Computed values

Ca2TiO4 (P4122, #91), uniaxial ε_[001] = +1.5%, ε_⊥ = 0 by r2SCAN -> harmonic mean of the directional hole effective masses 2.150 m_e
Al8P2As4BiSb (I-42m, #121) by r2SCAN (remark: doubtful) -> harmonic mean of the directional hole effective masses 0.375 m_e
HfZrPt2AlBi (I-4, #82), uniaxial ε_[001] = +2%, ε_⊥ = 0 by r2SCAN -> harmonic mean of the directional hole effective masses 0.516 m_e, strain energy 5.340 meV atom⁻¹, axial stress under uniaxial loading (tensile positive) 3.956 GPa
ScHSSe (Cmc21, #36), under biaxial strain of +1% in the (010) plane by rev-vdW-DF2 -> harmonic mean of the directional hole effective masses 0.497 m_e, median of the optical transition energies 4.443 eV, strain energy 1.321 meV atom⁻¹, half-trace of the in-plane stress tensor (compression negative) 1.041 GPa
ZnGaF5 (Immm, #71), [100] axis strained uniaxially by +1.5% by PBEsol+D3(BJ) (remark: doubtful) -> harmonic mean of the directional hole effective masses 3.073 m_e
GeSe2 (P3121, #152) by r2SCAN -> harmonic mean of the directional hole effective masses 0.825 m_e
Al6Sn5 (R-3c, #167) by PBEsol (remark: doubtful: the gap is so narrow that the bands may be inverted) -> harmonic mean of the directional hole effective masses 0.083 m_e
TlVF8 (Amm2), +2% uniaxial strain along [001] by HSE06 (remark: doubtful) -> harmonic mean of the directional hole effective masses 0.843 m_e
Rb2LiAuH6 (I4/mmm, #139), [100] axis strained uniaxially by +1% by TASK (remark: doubtful) -> harmonic mean of the directional hole effective masses 1.123 m_e
ZnAl4As4S (R3m) by LDA -> harmonic mean of the directional hole effective masses 0.286 m_e
ferroelectric orthorhombic HfO2, [001] axis strained uniaxially by -2.25% by mBJ -> harmonic mean of the directional hole effective masses 2.148 m_e
SnF4 (C2/c, #15), under 1 GPa by r²SCAN+D3(BJ) (remark: doubtful) -> harmonic mean of the directional hole effective masses 2.534 m_e
1T-Sc2CCl2 (P-3m1) by rev-vdW-DF2 -> harmonic mean of the directional hole effective masses 0.951 m_e, isotropic shear modulus μ (Hill approximation) 27.24 GPa, E_VRH 68.92 GPa, elastic stiffness coefficient c11 178.5 GPa, elastic stiffness coefficient c12 43.32 GPa
tetragonal BiFeO3 by r²SCAN+rVV10 (remark: doubtful) -> harmonic mean of the directional hole effective masses 1.405 m_e
C30H18 (P21/c, #14), under 6 GPa by HSE06+D3 (remark: doubtful) -> harmonic mean of the directional hole effective masses 0.745 m_e
Li6AsBi (P-6m2, #187) by WC (remark: doubtful: the gap is so narrow that the bands may be inverted) -> harmonic mean of the directional hole effective masses 0.259 m_e
CH4N2Se (P21212, #18) by LDA (remark: doubtful) -> harmonic mean of the directional hole effective masses 1.540 m_e
La2C2As4ClF (Pm, #6) by r2SCAN -> harmonic mean of the directional hole effective masses 0.503 m_e
AuS2Br (C2221, #20) by LDA (remark: doubtful: it relaxed to a cell whose proportions differ from the given one's by over 8%) -> harmonic mean of the directional hole effective masses 1.030 m_e
C6H8O4 (P1, #1) by HSE06+D3 (remark: doubtful) -> harmonic mean of the directional hole effective masses 4.884 m_e
RbKZnS (F-43m) by AM05+U -> harmonic mean of the directional hole effective masses 0.706 m_e, isotropic shear modulus μ (Hill approximation) 8.27 GPa, E_VRH 21.27 GPa, elastic stiffness coefficient c11 26.01 GPa, elastic stiffness coefficient c12 11.89 GPa
HfZr2GeS8 (C222, #21) by MS1 -> harmonic mean of the directional hole effective masses 0.967 m_e
anatase TiO2 (I41/amd), +3.38% shear strain between [001] and [100] by r2SCAN -> harmonic mean of the directional hole effective masses 1.487 m_e, strain energy 2.114 meV atom⁻¹, shearing stress 1.776 GPa; vs experiment: unstrained TiO2 (anatase, I41/amd): hole mass = 0.8 m_e (298 K)
Ca2ScSbO6 (Fm-3m) by MS-PBEl -> harmonic mean of the directional hole effective masses 1.208 m_e